[r2SCAN meta-GGA] W substituting for Al at the coincidence interface of RuAl(110) with N-terminated TiN(111), solute on the most open Al site, one per 1.64 nm², 13:21 cell match, 11.3° rotation, TiN strain 1.7% and -1.2% (remark: not checked against measurements; an idealized interface, with no sites tried inside the TiN): segregation energy from a substitutional site in bulk RuAl (negative if bound) = 0.31 eV
[PBEsol ΔSCF on r2SCAN+rVV10 geometries] α-cristobalite SiO2(101) with 4.9 Q³ silanols/nm², Te atom (in C5H14OSbSiTe; bonded to Si and Sb) of the adsorbed product of the step O-Sb(OEt)2* + Te(SiMe3)2 → O-Sb(OEt)(Te(SiMe3))* + SiMe3(OEt) (earlier: Sb(OEt)3 binds at O-H and loses OEt as EtOH), 0.61 nm⁻² coverage (remark: not checked against measurements; the product may have lower forms; less sure, as electrons probably drifted into a level that the hole pulls down): core-level Te 3d5/2 binding-energy shift (relative to Te bonded to 2 Si in gaseous Te(SiMe3)2) = 0.13 eV
[r2SCAN meta-GGA] amorphous Ga-Zn oxide (Ga:Zn = 1:5), Zn atom (with a share of the trapped electrons; neighbours O at 2.05, 2.08, 2.18 and 2.42 Å; nearest metal Zn at 2.65 Å; 1.62 Å from the defect) at an O vacancy with one H 2.4 Å away (charge -1; as H on metal; the missing O was bonded to 4 Zn; the metals nearest to the vacant site are Zn at 1.6 Å, Zn at 1.6 Å, Zn at 1.8 Å, Zn at 2.3 Å and Zn at 3.2 Å) (remark: a learned potential made the glass; the structure isn't a minimum in HSE06; it may ionize in a larger cell; metals trap two of the electrons, and in HSE06 such forms are almost never as stable as charge +1): gain of s electrons in the atom's sphere (relative to the same atom without the defect) = 0.07
[r2SCAN+rVV10//rev-vdW-DF2] reaction ZrCp2Cl2* + SiCl3* → ZrCp2Cl* + SiCl4* on Si-terminated ZrSi2(021) (axes c < a < b) (remark: the same calculation in rev-vdW-DF2 missed its lab check; the top lies below the separated reactants or products): activation barrier from the separately adsorbed reactants = 1.22 eV
[r2SCAN meta-GGA] amorphous Ga2O3, O atom (bonded to 3 Ga; 3.11 Å from the defect) at an O vacancy (charge +2; the missing O was bonded to 4 Ga; nearest metals Ga at 2.0 Å, Ga at 2.1 Å, Ga at 2.5 Å, Ga at 2.7 Å and Ga at 3.1 Å) (remark: such values missed their lab check; a learned potential made the glass): quadrupole coupling C_Q of ¹⁷O = 5.13 MHz, field-gradient asymmetry η = 0.60
[r2SCAN+rVV10] hydroxylated (-111)-oriented monoclinic HfO2 surface with 2.3 × 10¹⁴ terminal and 2.3 × 10¹⁴ bridging OH per cm², loss peak (mostly the O-H stretch of hydrogen-bonded OH bonded to two Hf) in the infrared difference spectrum (after less before, reacting groups only, field normal to the surface, 20 cm-1 line width) of the step O-H* + MoOCl4 → O-MoOCl3* + HCl, 1.3 nm² supercell (remark: not checked against measurements; other bonds also changed, which the equation doesn't show; the product may have lower forms): infrared intensity lost (per cell, as that of one line of the same height) = 75 km/mol
[B3LYP-D4/C-PCM] HF-induced Si–Si bond scission in the silicon model cluster SiF3–Si(OH)3 in the aqueous phase, 3 additional explicit water molecules, 1 M etchant, associative mechanism (remark: this method missed its lab check): Gibbs energy rise at 25 °C (between the two points that set ωB97M-V's barrier) = 100.1 kJ/mol
[HSE06 on r2SCAN geometries] amorphous In-Ga-Zn oxide (In:Ga:Zn = 1:3:2), O atom (bonded to 2 Ga and 1 Zn; to 3 Ga and 1 Zn without the defect; 2.42 Å from the defect) at an O vacancy (charge +2; the missing O was bonded to 3 Ga and 1 Zn; nearest metals Ga at 2.1 Å, Ga at 2.3 Å, Ga at 2.3 Å, Zn at 2.4 Å and Ga at 3.0 Å) (remark: such values missed their lab check; a learned potential made the glass; the sign means little, as η is near 1): quadrupole coupling C_Q of ¹⁷O = -3.37 MHz
[G0W0@ωB97X-D3(BJ)//ωB97X-D3(BJ)] gaseous InCl2I, name: dichloroiodoindium (remark: not checked against measurements): binding energy of occupied level 2 (counted from the highest, with levels of like energy grouped) = 11.4 eV, binding energy of occupied level 3 (counted from the highest, with levels of like energy grouped) = 11.9 eV, binding energy of occupied level 4 (counted from the highest, with levels of like energy grouped) = 12.4 eV, binding energy of occupied level 5 (counted from the highest, with levels of like energy grouped) = 12.6 eV, binding energy of occupied level 6 (counted from the highest, with levels of like energy grouped) = 13.0 eV, binding energy of occupied level 7 (counted from the highest, with levels of like energy grouped) = 15.1 eV
[RPBE//rev-vdW-DF2] N2* dissociation to 2 N* on NH/Ru(10-15) at a coverage of 8.9 NH/nm², 1.35 nm² surface supercell (remark: not checked against measurements; the layer rearranges into a higher form than its reference, and a lower one may exist): reaction energy (each species adsorbed separately) = 0.96 eV
[PBEsol ΔSCF on r2SCAN+rVV10 geometries] hydroxylated monoclinic ZrO2(001), with 7.5 bridging OH per nm², Cl atom (bonded to Zr of the surface; accepting an H bond from O) of reacted SiMe3Cl (split into C3H9Si (on O) and Cl (on Zr)), coverage 0.93 per nm² (remark: its lab check passed, but had no case like this; other products may be lower): core-level Cl 2p3/2 binding energy (from the vacuum level of the adsorbate-free surface, calibrated to one measured line) = 202.72 eV
[r2SCAN + T-matrix and Boltzmann transport] alpha-Al2O3, Fe_i, +3 charge state with 1 unpaired spin, without phonon-carrier scattering, isotropic average (remark: this method missed its lab check on dopants that give free carriers; the defect's scattering is probably a little low; leaves out scattering by the defect's spin or reorientation): threshold defect concentration (lowering the lattice thermal conductivity at 300 K by 10%) = 2.4e+19 cm⁻³, threshold defect concentration (lowering the lattice thermal conductivity at 300 K by 50%) = 3.7e+20 cm⁻³
[r2SCAN meta-GGA] neodymium-doped tetragonal ZrO2 (space group P42/nmc) with Nd on 6.25% of its cation sites and compensating vacancies on 1.56% of its O sites, polar-phase (001) in-plane lattice, ε∥ = -2%, this phase in its lowest-energy epitaxial orientation, single quasirandom Zr30Nd2O63 supercell (remark: not checked against measurements): mean optical permittivity = 5.02
[LAK on r2SCAN geometries] amorphous In2O3, H atom (neighbours In at 1.88 Å (which has 4 O), In at 1.93 Å (5 O); nearest O at 2.67 and 2.71 Å) at an O vacancy holding one H (charge +1; as H on metal; the missing O was bonded to 4 In; nearest metals In at 1.9 Å, In at 2.2 Å, In at 2.2 Å, In at 2.7 Å and In at 3.4 Å) (remark: such values missed their lab check, which had only other elements; a learned potential made the glass): quadrupole coupling C_Q of ²H = 0.057 MHz, field-gradient asymmetry η = 0.28
[PBEsol ΔSCF on r2SCAN+rVV10 geometries] hydroxylated anatase TiO2(001), with 4.7 terminal OH per nm², surface Ti atom (bonded to 5 O, and to F of the adsorbate; 1.7 Å below the adsorbate-free surface's top heavy atom; one of 2 alike) beside intact adsorbed SiF4, coverage 0.78 per nm² (remark: its lab check passed, but had no case like this; the real surface's full reconstruction is left out; less sure for a transition metal in a compound): core-level Ti 2p3/2 binding-energy shift (relative to the substrate's own line) = 0.11 eV
[PBEsol ΔSCF on r2SCAN+rVV10 geometries] Ge(100)-(2×1), with one SH and one H on each dimer, and every SH on the same side of the row, Mo atom (in ClMoO2; bonded to 2 O and Cl, and to S of the surface) of the adsorbed product of the step S-H* + MoO2Cl2 → S-MoO2Cl* + HCl, coverage 0.78 per nm² (remark: its lab check passed, but had no case like this; its calibration, in a metal, may not carry over; the product may have lower forms; less sure, as electrons probably drifted into a level that the hole pulls down; functionals disagree widely; less sure for a transition metal in a compound): core-level Mo 3d5/2 binding energy (from the vacuum level of the adsorbate-free surface, calibrated to one measured line) = 235.61 eV
[LAK on r2SCAN geometries] amorphous InGaO_x (In/Ga = 1/1), O atom (bonded to 1 In and 2 Ga; 3.34 Å from the defect) at interstitial H (charge -1; as a hydroxyl; nearest metals Ga at 2.4 Å, In at 2.5 Å, In at 2.6 Å, Ga at 3.1 Å and In at 3.2 Å) (remark: such values missed their lab check; a learned potential made the glass; metals trap two of the electrons, and in HSE06 such forms are almost never as stable as charge +1; includes a lasting rearrangement of the glass): quadrupole coupling C_Q of ¹⁷O = 6.07 MHz
[HSE06 hybrid DFT] ZrHfO4 in Pc, #7, (N_O + C_O) complex, polar orthorhombic phase, Hf and Zr in alternate (001) planes, charge 0, spin 1/2, on the O site with 2 Hf and 2 Zr at a mean 2.19 Å and the O site with 2 Hf and 2 Zr at a mean 2.19 Å, about C1 symmetry, nucleus: Hf with 6 O at 2.02 to 2.26 Å and 1 N at 2.56 Å, 3.6 Å from the atom with the most spin (remark: the isotropic part lacks core polarization): principal ¹⁷⁷Hf hyperfine value (smallest in size) = 26.2 MHz, principal ¹⁷⁷Hf hyperfine value (middle in size) = 26.6 MHz, principal ¹⁷⁷Hf hyperfine value (largest in size) = 34.6 MHz
[r2SCAN+rVV10//rev-vdW-DF2] reaction Ni(iPr-amd)2* → Ni(iPr-amd)* + iPr-amd* on Al/Ni-terminated NiAl(110) precovered with 2.4 CH3 per nm², 1.64 nm² cell, iPr-amd: N,N'-diisopropylacetamidinate (remark: the same calculation in rev-vdW-DF2 missed its lab check on clean surfaces' barriers; only an estimate, as no saddle converged): activation barrier from the adsorbed reactant = 0.46 eV
[DD-RSH-CAM + a hydrogenic model with r2SCAN's band mass] α-SnO in P4/nmm, #129, K_i (remark: an unsure finite-size correction; a lower state may be missing; the host's gap may be too wide; this method missed its lab check): transition level above valence band (+1/0) = 0.55 eV
[r2SCAN meta-GGA] zinc-blende SiGe, (P_Si + P_Ge) complex, an ordered alloy, charge +1, C3v symmetry, local vibrational mode: the only one, 2-fold degenerate: share of the mode's kinetic energy (on the defect's P nearest to Si) = 0.41, share of the mode's kinetic energy (on a Si 2.30 Å from the defect's P, the highest in share of 3 such) = 0.16, share of the mode's kinetic energy (on a Si 2.30 Å from the defect's P, the 2nd highest in share of 3 such) = 0.16, share of the mode's kinetic energy (on a Si 2.30 Å from the defect's P, the 3rd highest in share of 3 such) = 0.16
[ωB97X-D3(BJ)] bimolecular gas-phase insertion step SiHCl + WOF4 → WO(SiHClF)F3: W-F distance (broken bond, in the product) = 3.51 Å, W-F Mayer bond order (broken bond, in the product) = 0.00, W-Si distance (new bond in the product) = 2.55 Å, W-Si Mayer bond order (new bond in the product) = 0.88, Si-F distance (new bond in the product) = 1.59 Å, Si-F Mayer bond order (new bond in the product) = 1.14
[LAK on r2SCAN geometries] α-Ga2O3 (R-3c) with Mo on 6.25% of the Ga sites (2.6×10²¹ cm⁻³), periodic array of neutral dopants, at the undoped r2SCAN lattice, no spin-orbit coupling (remark: not checked against measurements): computed mean energy of the majority-spin Mo d level in the gap (above the valence band edge) = 2.74 eV, computed bottom of the majority-spin Mo d level in the gap (above the valence band edge) = 2.67 eV, computed top of the majority-spin Mo d level in the gap (above the valence band edge) = 2.86 eV, filling of the majority-spin Mo d level in the gap = 100 %, share on Mo of the majority-spin Mo d level in the gap = 79 %
[r2SCAN meta-GGA] amorphous InZnO_x (In/Zn = 1/2), O atom (bonded to 2 In and 2 Zn at 1.96 to 2.21 Å), pristine, quenched model 3 (remark: such values missed their lab check; a learned potential made the glass): quadrupole coupling C_Q of ¹⁷O = 2.11 MHz, field-gradient asymmetry η = 0.48
[HSE06 hybrid DFT] AlN, (S_N + B_Al) complex, charge 0, spin 1/2, about Cs symmetry, nucleus: Al with 4 N at 1.87 to 1.93 Å, 3.09 Å from the atom with the most spin, mean of 2 alike (remark: this charge is never the stable one; the sign means little, as η is near 1): quadrupole coupling eQVzz/h of ²⁷Al = 1.61 MHz, field-gradient asymmetry η = 0.94
[RPBE on rescaled r2SCAN geometries] Ta2N in P-31m, #162, C_i, C_N plus the kicked-out N atom, p_CH4 = p_H2 = 1 bar, competing compounds not considered (remark: not checked against measurements; the lowest interstitial has a host atom off its site, which may take a high barrier to reach; in the undisturbed crystal it would dissolve less, bind to vacancies more strongly and perhaps move faster; beyond the dilute limit, so only a formal value): log10 of the solubility in C atoms per host atom (400 °C) = -1.0, log10 of the solubility in C atoms per host atom (800 °C) = 1.6
[r2SCAN on r2SCAN+rVV10 geometries] 2H-MoSe2 (P63/mmc) substitutionally doped with chlorine to 3.2×10²⁰ cm⁻³ (1% of the selenium sites), bulk layered material, dopants in the neutral charge state, periodically repeated, pristine-host r2SCAN+rVV10 cell parameters, 3m point symmetry at the dopant site (remark: not checked against measurements; another form is close in energy, and other methods may prefer it): change from spin-orbit coupling in the Fermi level's depth in the band (undoped host with as many electrons in rigid bands) = 0.000 eV
[r2SCAN meta-GGA] AlRu in Pm-3m, #221, vacancy-assisted W migration, initial configuration W on Ru site plus V(Ru), ground-state pair has W shifted to the Al site: Bader charge of W (at the transition state) = 0.41 e, magnetic moment of W (at the transition state) = 0 μB, relaxation volume (at the transition state) = 10.2 Å³, shortest W-Ru distance (at the transition state) = 2.37 Å, shortest W-Al distance (at the transition state) = 2.78 Å
[r2SCAN meta-GGA] β-Si3N4 in P63/m, #176, (O_N + B_Si) complex, N site with 3 Si ligands, mean bond length 1.73 Å, net spin moment 0 μB when the charge is 0 and 1 μB when it is -1 (remark: one charge is never the lowest (negative U); this method missed its lab check): transition level above valence band (0/-1) = 4.88 eV, transition level below conduction band (0/-1) = 0.11 eV
[LAK on r2SCAN geometries] amorphous InGaO_x (In/Ga = 1/2), O atom (bonded to 2 In and 2 Ga; 2.80 Å from the defect) at an O vacancy (charge +2; the missing O was bonded to 2 In and 1 Ga; nearest metals Ga at 2.0 Å, In at 2.1 Å, In at 2.5 Å, In at 3.0 Å and In at 3.2 Å) (remark: such values missed their lab check; a learned potential made the glass): quadrupole coupling C_Q of ¹⁷O = -2.28 MHz
[ωB97X-D3(BJ)] SiHCl2 + HF abstraction channel of the gas-phase F + SiH2Cl2 reaction: Si-H distance (reacting bond in the first reactant) = 1.47 Å, Si-H Mayer bond order (reacting bond in the first reactant) = 0.94, Hirshfeld charge on the Si in the first reactant = 0.35 e
[PW6B95-D3(BJ)//ωB97X-D3(BJ)] gas-phase reaction WCl6 + PH3 → W(PH2)Cl5 + HCl (remark: the same calculation in ωB97M-V missed its lab check on transition metals' reaction enthalpies): reaction enthalpy at 298 K = 52.9 kJ/mol